Calculated properties

ScHfOs2 (Fm-3m), (211) surface / r2SCAN meta-GGA / γ_surf: 2.80 J/m²
Cr4Ag7O16 (R-3m, rhombohedral), neutral vacancy on the Ag sublattice / r2SCAN meta-GGA / change in total supercell magnetisation on introducing a vacancy: 0.00 μB
monoclinic LaTaO4 (P21/c) / an optimally tuned hybrid (PBE-based) / tuned short-range Fock exchange fraction α: 24.0 % / spatial spread of the Wannier orbital on which the hybrid functional is tuned: 1.17 Å²
CsSm2AgSe4 (Cmcm) / r2SCAN meta-GGA / V/N: 29.7 Å³/atom
CaNbBO (Cmcm) / r2SCAN meta-GGA / total magnetic moment per atom: 0.00 μB/atom
RuCoYCaSi2 (P-4m2, tetragonal) / r2SCAN meta-GGA / bulk modulus K: 84 GPa
BaGeSiO5 (P2_1/m, monoclinic), carriers: electrons / HSE06 with spin-orbit coupling where it matters, over all directions / average electron effective mass: 0.52 mₑ
Mo2WTe6 (P2_1/m, monoclinic) / HSE06 hybrid DFT / calculated band gap: 0.00 eV
GaNbGe (Fdd2, orthorhombic) / r2SCAN+rVV10 / modulus of rigidity (G): 105 GPa / E: 256 GPa
PbAg2P2 (Cmcm, orthorhombic), no spin / r2SCAN meta-GGA / V/N: 21.7 Å³/atom
Pr3CBr5 (C2/m, monoclinic) / r2SCAN+rVV10 (remark: 4f moments left out) / total magnetic moment per atom: 0.00 μB/atom
CdF2·H2O (P2_1, monoclinic) / HSE06 hybrid DFT / calculated band gap: 5.66 eV